Simulation summary

| compound | system | theory | result |
|---|---|---|---|
| bare (100) face of Si0.5Ge0.5 reconstructed into a p(2×2) pattern of tilted dimers | recoil ejection of Ge from the surface, kick 50° from the outward normal at a random open azimuth to the Ge atom, which has 2 Ge-Ge and 1 Ge-Si bonds to the surface and is outermost, 1.22 nm² cell at 0 K, one trajectory after a recoil of 11.74 eV | r2SCAN molecular dynamics | force pulling the Ge back (at 14.46 fs) 2.07 eV/Å; force pulling the Ge back (at 30.63 fs) 2.38 eV/Å; force pulling the Ge back (at 50.62 fs) 1.24 eV/Å; force pulling the Ge back (at 71.95 fs) 0.71 eV/Å; force pulling the Ge back (at 96.1 fs) 0.54 eV/Å; force pulling the Ge back (at 122.44 fs) 0.72 eV/Å |
| clean (100) surface of germanium with buckled dimers in a p(2×2) arrangement | recoil ejection of Ge from the surface, kick along the outward normal to the Ge atom, which has 3 Ge-Ge bonds to the surface and is outermost, 1.28 nm² cell at 0 K, one trajectory after a recoil of 6.674 eV | r2SCAN molecular dynamics | force pulling the Ge back (at 13.92 fs) 2.56 eV/Å; force pulling the Ge back (at 25.88 fs) 3.11 eV/Å; force pulling the Ge back (at 42.75 fs) 2.38 eV/Å; force pulling the Ge back (at 63.22 fs) 1.36 eV/Å; force pulling the Ge back (at 82.89 fs) 1.00 eV/Å; force pulling the Ge back (at 109.53 fs) 0.74 eV/Å |